{"compound": "K2CdP2O7", "space_group": "C2/c, No. 15", "system": "at T = 300 K", "method": "DFT-r2SCAN", "median free path (heat carriers) [nm]": 6.9, "median lifetime (heat carriers) [ps]": 3.0}